Simulation summary

DSH predicts that As2NaO7Y (C2) ([100] axis strained uniaxially by +1%) has a computed Eg (direct) of 8.204 eV.
MACE-MPA-0 (machine-learned potential) gives AlCoMn2 (F-43m) ([001] axis strained uniaxially by +1%) an atomic volume of 11.7 Å³ per atom.
PET-MAD-S 1.6 (machine-learned potential) gives AsBr2FSr3 (P4/mmm) an elastic modulus C44 of 13.61 GPa, a νH of 0.232, a longitudinal sound velocity vl (polycrystalline) of 4.001 km s⁻¹, a polycrystalline transverse sound velocity of 2.365 km s⁻¹ and a Debye temperature from elastic wave velocities of 244.3 K.
HSE06 predicts that CuIrZr (Cmcm) (under 5 GPa) has a computed E_gap of 0.00 eV.